Simulation summary

compound & space group & theory & remark & formation energy from the elements [eV atom⁻¹] & experiment \\
\hline
monoclinic Zn$_2$Cd$_3$MgO$_6$ & No. 8 & r2SCAN & doubtful: it includes the strain energy of another functional's geometry & -1.6 & - \\
rhombohedral Zn$_3$Mg$_2$S$_4$Se & No. 160 & PET-MAD-S 1.6+D3(BJ) (machine-learned potential) & - & -1.3 & - \\
trigonal TiZrBa$_2$S$_6$ & No. 164 & PBE & doubtful: it includes the strain energy of another functional's geometry & -1.7 & - \\
HfPtSi & F-43m & PBEsol & - & -1.1 & - \\
KLiTa2O6 & R3m & SevenNet-l3i5 (machine-learned potential) & - & -2.6 & - \\
tetragonal Bi$_2$Sr$_4$O & No. 139 & PBE & - & -1.5 & - \\
Ni2AgSn & Fm-3m & PBEsol & - & -0.1 & - \\
monoclinic Sn$_2$Ca$_2$Se$_3$Te$_3$ & No. 8 & PBEsol & - & -0.7 & - \\
BaMgTi2O6 & Pmm2 & BLYP & doubtful: it includes the strain energy of another functional's geometry & -3.2 & - \\
Sn5Ge3 & Cm & rSCAN & doubtful: it includes the strain energy of another functional's geometry & 0.1 & - \\
DyFe₆Ge₆ & Cmcm & PBE & - & -0.3 & - \\
GeSiO4 & P21 & MACE-MPA-0+D3(BJ) (machine-learned potential) & - & -2.4 & - \\
cubic GaY$_3$P$_4$ & No. 221 & PET-MAD-S 1.6 (machine-learned potential) & - & -1.3 & - \\
TaNbAl6 & C2/m & PBE & doubtful: it includes the strain energy of another functional's geometry & -0.4 & - \\
trigonal TaBiC$_2$ & No. 156 & LDA & doubtful: it includes the strain energy of another functional's geometry & 0.8 & - \\
monoclinic Zr$_2$HfSe$_6$ & No. 12 & rev-vdW-DF2 & doubtful: it includes the strain energy of another functional's geometry & -1.4 & - \\
PtCu & Pm-3m & PET-OMat-S (machine-learned potential) & - & -0.1 & - \\
trigonal MoCrN$_2$ & No. 164 & PBE & doubtful & -0.4 & - \\
δ-AuSn & P63/mmc & PBE+D3(BJ) & - & -0.2 & formation enthalpy = -30.5 kJ/mol (hexagonal, 298 K) \\
monoclinic SnGaYMgN$_4$ & No. 6 & LDA & - & -0.9 & - \\
tetragonal Al$_2$CuCo & No. 123 & PBE & - & -0.4 & - \\
monoclinic AlScY$_2$N$_4$ & No. 10 & PBE & doubtful: it includes the strain energy of another functional's geometry & -1.4 & - \\
tetragonal CuLiF$_2$ & No. 123 & PBE+D3(BJ) & - & -1.8 & - \\
trigonal VZrHfSe$_6$ & No. 156 & PBEsol & - & -0.8 & - \\